## GaN, (001) film, about 8 Å thick, with Al for the outermost Ga
RPBE results
ionization energy: 4.8 eV

## rock-salt HfN (Fm-3m), (001) surface, 6.7 Å film
DFT (LDA) results
work function Φ: 2.7 eV
lab value: HfN (Fm-3m): work function = 3.7 eV

## δ′-Ti₂N, neutral native Ti interstitial, simulation box of 30 atoms
DFT-r2SCAN results
mean density of states in a window of roughly ±0.4 eV centred on E_F: 0.526 states/eV per atom

## ordered Sb₂Se₁.₅Te₁.₅ (Cm, monoclinic), 2D sheet, 2L
DFT-r2SCAN results
remark: doubtful
electron affinity χ: 4.7 eV

## TlGeF3 (P21/m), sheet, 2 layers
rev-vdW-DF2 results
directionally averaged hole effective mass (harmonic mean): 1.119 m₀

## Cs₂SnBr₂I₄ (110) (Imm2, orthorhombic), 6.6 Å thick film
DFT-PBEsol results
average nearest-neighbor distance ⟨d_NN⟩: 2.971 Å
geometric slab thickness excluding atomic radii: 3.427 Å
minimum nearest-neighbour distance: 2.641 Å

## Cd₂ZnS₂Te (P1, triclinic)
DFT-r2SCAN results
mean atomic volume: 26 Å³ per atom

## Ge₂SiN₄ (010) (P2₁/m, monoclinic), 7.6 Å thick film
HSE06@PBE results
calculated E_gap: 2.1 eV